S2 Tl1 Yb1 [R-3m, rhombohedral] by r2SCAN meta-GGA => magnitude of the Yb spin magnetic moment with spin-orbit coupling 0.63 μ_B
Np3 Pu1 Se8 Tl3 [R-3m, rhombohedral] by r2SCAN+rVV10 => magnitude of the Np spin magnetic moment with spin-orbit coupling 3.40 μ_B, magnitude of the Pu spin magnetic moment with spin-orbit coupling 4.51 μ_B, total m_s (with SOC) 15.49 μB per formula unit
Cl6 Tl4 V1 [P4/mnc, tetragonal] by r2SCAN+U+rVV10 => magnitude of the V spin magnetic moment with spin-orbit coupling 2.48 μ_B
W2MnNi9 [P4/mmm] by r2SCAN meta-GGA => magnitude of the W spin magnetic moment with spin-orbit coupling 0.27 μ_B, magnitude of the Mn spin magnetic moment with spin-orbit coupling 3.81 μ_B, total m_s (with SOC) 6.83 μB per formula unit
Am1 Cs2 F6 [P-3m1, trigonal] by r2SCAN meta-GGA => magnitude of the Am spin magnetic moment with spin-orbit coupling 4.30 μ_B, total m_s (with SOC) 4.84 μB per formula unit
Mn1 O6 Te1 Ti1 [P-31c, trigonal] by r2SCAN+U => magnitude of the Mn spin magnetic moment with spin-orbit coupling 4.35 μ_B
CoPt8 [I4/mmm] by r2SCAN meta-GGA => magnitude of the Co spin magnetic moment with spin-orbit coupling 2.30 μ_B, magnitude of the Pt spin magnetic moment with spin-orbit coupling 0.15 μ_B, total m_s (with SOC) 3.37 μB per formula unit
Cl4 F2 Rb2 U1 [C2/m, monoclinic] by r2SCAN+U => magnitude of the U spin magnetic moment with spin-orbit coupling 1.50 μ_B, total m_s (with SOC) 1.90 μB per formula unit
B10 Ca1 O19 Pu2 [C2, monoclinic] by r2SCAN meta-GGA => magnitude of the Pu spin magnetic moment with spin-orbit coupling 4.17 μ_B, total m_s (with SOC) 9.69 μB per formula unit
Ac2 Li1 Mn1 O6 [Fm-3m, cubic] by r2SCAN+U => magnitude of the Mn spin magnetic moment with spin-orbit coupling 2.54 μ_B, magnitude of the O spin magnetic moment with spin-orbit coupling 0.14 μ_B, total m_s (with SOC) 2.06 μB per formula unit
Co6 Hf1 Zn6 [Immm, orthorhombic] by r2SCAN meta-GGA => magnitude of the Co spin magnetic moment with spin-orbit coupling 1.69 μ_B, total m_s (with SOC) 9.32 μB per formula unit
BiMnCr2O8 [Cmmm] by r2SCAN+U => magnitude of the Mn spin magnetic moment with spin-orbit coupling 2.45 μ_B, magnitude of the Cr spin magnetic moment with spin-orbit coupling 2.14 μ_B, total m_s (with SOC) 2.00 μB per formula unit
F6 K1 Mo1 Sn1 [P3, trigonal] by r2SCAN+U => magnitude of the Mo spin magnetic moment with spin-orbit coupling 1.68 μ_B
Am1 K1 O12 W4 [P4/mmm, tetragonal] by r2SCAN+U => magnitude of the Am spin magnetic moment with spin-orbit coupling 5.94 μ_B
Fe2 Ir1 Pt1 [I4/mmm, tetragonal] by r2SCAN meta-GGA => magnitude of the Fe spin magnetic moment with spin-orbit coupling 3.28 μ_B
H2 Pa2 S2 Se1 [R-3m, rhombohedral] by r2SCAN+rVV10 => magnitude of the Pa spin magnetic moment with spin-orbit coupling 0.64 μ_B, total m_s (with SOC) 1.89 μB per formula unit